Calculated properties

## Rb2Y2TiSe6 (space group C2/m)
r2SCAN+rVV10 results
electrons per atom (filled shells, Rb 4p): 6.0
band centre from the valence band top (filled shells, Rb 4p): -10.84 eV
electrons per atom (filled shells, Y 4d): 1.8
electrons per atom (filled shells, Ti 3d): 2.5
band centre from the valence band top (filled shells, Ti 3d): -2.45 eV
electrons per atom (filled shells, Se 4p): 4.8

## Bi2SnTe4 (space group R-3m)
r2SCAN+rVV10 results
electrons per atom (filled shells, Te 5s): 1.8
band centre from the valence band top (filled shells, Te 5s): -10.99 eV
electrons per atom (filled shells, Te 5p): 4.3
band centre from the valence band top (filled shells, Te 5p): -2.49 eV

## OsBa2N4 (space group P21/m)
r2SCAN results
electrons per atom (filled shells, Ba 5p): 6.0
band centre from the valence band top (filled shells, Ba 5p): -11.41 eV
electrons per atom (filled shells, Os 5d): 5.1
band centre from the valence band top (filled shells, Os 5d): -4.55 eV
electrons per atom (filled shells, N 2p): 4.2
band centre from the valence band top (filled shells, N 2p): -1.83 eV

## AgFe4Zr (space group F-43m)
r2SCAN results
electrons per atom (filled shells, Zr 4d): 3.3
band centre from the Fermi level (filled shells, Zr 4d): -2.29 eV
electrons per atom (filled shells, Fe 3d): 6.8
band centre from the Fermi level (filled shells, Fe 3d): -2.49 eV
electrons per atom (filled shells, Ag 4d): 9.7
band centre from the Fermi level (filled shells, Ag 4d): -5.27 eV

## CsAg3Cl4 (space group Cmmm)
r2SCAN+rVV10 results
electrons per atom (filled shells, Cs 5p): 6.0
band centre from the valence band top (filled shells, Cs 5p): -7.92 eV
electrons per atom (filled shells, Ag 4d): 9.9
band centre from the valence band top (filled shells, Ag 4d): -2.85 eV
electrons per atom (filled shells, Cl 3p): 5.6
band centre from the valence band top (filled shells, Cl 3p): -3.34 eV

## Rh5Zr3 (space group Cmmm)
r2SCAN results
electrons per atom (filled shells, Zr 4d): 2.8
band centre from the Fermi level (filled shells, Zr 4d): -3.03 eV
electrons per atom (filled shells, Rh 4d): 8.3
band centre from the Fermi level (filled shells, Rh 4d): -2.75 eV

## AlCrTiC (space group P-3m1)
r2SCAN results
electrons per atom (filled shells, C 2p): 3.3
band centre from the Fermi level (filled shells, C 2p): -4.15 eV

## Ga6Ni3Y2 (space group P-62m)
r2SCAN results
electrons per atom (filled shells, Y 4d): 2.0
band centre from the Fermi level (filled shells, Y 4d): -2.50 eV
electrons per atom (filled shells, Ni 3d): 8.9
band centre from the Fermi level (filled shells, Ni 3d): -1.84 eV
electrons per atom (filled shells, Ga 4s): 1.1
band centre from the Fermi level (filled shells, Ga 4s): -6.49 eV

## AlIn2La8 (space group C2/m)
r2SCAN results
electrons per atom (filled shells, In 5p): 2.2
band centre from the Fermi level (filled shells, In 5p): -1.39 eV
electrons per atom (filled shells, Al 3p): 2.0
band centre from the Fermi level (filled shells, Al 3p): -1.41 eV

## PuTlKBr6 (space group P-31c)
r2SCAN+U results
electrons per atom (filled shells, Pu 5f): 4.9
band centre from the valence band top (filled shells, Pu 5f): -2.10 eV
electrons per atom (filled shells, Br 4p): 5.3
band centre from the valence band top (filled shells, Br 4p): -1.52 eV

## Mn21Cr2C6 (space group P1)
r2SCAN results
electrons per atom (filled shells, Cr 3d): 5.0
band centre from the Fermi level (filled shells, Cr 3d): -2.59 eV
electrons per atom (filled shells, Mn 3d): 5.7
band centre from the Fermi level (filled shells, Mn 3d): -2.83 eV
electrons per atom (filled shells, C 2p): 3.6
band centre from the Fermi level (filled shells, C 2p): -5.23 eV

## AlW6V2 (space group C2/m)
r2SCAN results
electrons per atom (filled shells, V 3d): 3.9
band centre from the Fermi level (filled shells, V 3d): -1.64 eV
electrons per atom (filled shells, W 5d): 5.0
band centre from the Fermi level (filled shells, W 5d): -2.65 eV
electrons per atom (filled shells, Al 3p): 2.5
band centre from the Fermi level (filled shells, Al 3p): -3.30 eV

## Pd3NiP2 (space group Ibam)
r2SCAN results
electrons per atom (filled shells, Ni 3d): 8.8
band centre from the Fermi level (filled shells, Ni 3d): -2.98 eV
electrons per atom (filled shells, Pd 4d): 9.1
band centre from the Fermi level (filled shells, Pd 4d): -3.74 eV
electrons per atom (filled shells, P 3p): 3.6
band centre from the Fermi level (filled shells, P 3p): -5.46 eV

## C6H9ClINO (space group P21/c)
r2SCAN+rVV10 results
electrons per atom (filled shells, N 2p): 3.9
band centre from the valence band top (filled shells, N 2p): -8.02 eV
electrons per atom (filled shells, I 5p): 4.9
band centre from the valence band top (filled shells, I 5p): -1.64 eV
electrons per atom (filled shells, Cl 3p): 5.6
band centre from the valence band top (filled shells, Cl 3p): -1.61 eV

## Ru4LaB4 (space group P42/n)
r2SCAN results
electrons per atom (filled shells, B 2p): 2.4
band centre from the Fermi level (filled shells, B 2p): -4.05 eV

## FeCo2Zn (space group P4/mmm)
r2SCAN results
electrons per atom (filled shells, Fe 3d): 6.7
band centre from the Fermi level (filled shells, Fe 3d): -3.25 eV
electrons per atom (filled shells, Co 3d): 7.9
band centre from the Fermi level (filled shells, Co 3d): -2.56 eV
electrons per atom (filled shells, Zn 3d): 9.9
band centre from the Fermi level (filled shells, Zn 3d): -7.58 eV

## C19H11NO2RuS (space group P-1)
r2SCAN+rVV10 results
electrons per atom (filled shells, N 2p): 3.5
band centre from the valence band top (filled shells, N 2p): -5.51 eV
electrons per atom (filled shells, H 1s): 0.7
band centre from the valence band top (filled shells, H 1s): -6.30 eV
electrons per atom (filled shells, Ru 4d): 6.9
band centre from the valence band top (filled shells, Ru 4d): -2.58 eV

## CrNiBiO5 (space group P-1)
r2SCAN+U results
electrons per atom (filled shells, Cr 3d): 3.9
band centre from the valence band top (filled shells, Cr 3d): -4.69 eV
electrons per atom (filled shells, O 2p): 4.9
band centre from the valence band top (filled shells, O 2p): -4.12 eV

## Au2SrGeSe4 (space group I222)
r2SCAN+rVV10 results
electrons per atom (filled shells, Au 5d): 9.6
band centre from the valence band top (filled shells, Au 5d): -3.62 eV
electrons per atom (filled shells, Ge 4s): 1.3
band centre from the valence band top (filled shells, Ge 4s): -10.29 eV
electrons per atom (filled shells, Ge 4p): 2.3
electrons per atom (filled shells, Se 4p): 4.7

## La2O2Te (space group P63/mmc)
r2SCAN results
electrons per atom (filled shells, Te 5s): 1.7
band centre from the valence band top (filled shells, Te 5s): -10.18 eV
electrons per atom (filled shells, Te 5p): 4.6
band centre from the valence band top (filled shells, Te 5p): -1.70 eV

## GaZn2O2N (space group Cmc21)
r2SCAN results
electrons per atom (filled shells, Zn 3d): 9.9
band centre from the valence band top (filled shells, Zn 3d): -4.86 eV
electrons per atom (filled shells, Ga 4s): 0.7
band centre from the valence band top (filled shells, Ga 4s): -6.69 eV
electrons per atom (filled shells, Ga 4p): 0.9
band centre from the valence band top (filled shells, Ga 4p): -3.77 eV

## MnCl2·H2O (space group Pnma)
r2SCAN+U+rVV10 results
electrons per atom (filled shells, Cl 3p): 5.6
band centre from the valence band top (filled shells, Cl 3p): -2.51 eV

## TaInF6 (space group Fm-3m)
r2SCAN results
electrons per atom (filled shells, F 2p): 5.5
band centre from the valence band top (filled shells, F 2p): -4.18 eV

## cotunnite-type ThO2
r2SCAN results
electrons per atom (filled shells, Th 6d): 1.3
band centre from the valence band top (filled shells, Th 6d): -2.75 eV
electrons per atom (filled shells, Th 5f): 0.6
band centre from the valence band top (filled shells, Th 5f): -1.65 eV
electrons per atom (filled shells, O 2p): 4.7
band centre from the valence band top (filled shells, O 2p): -1.83 eV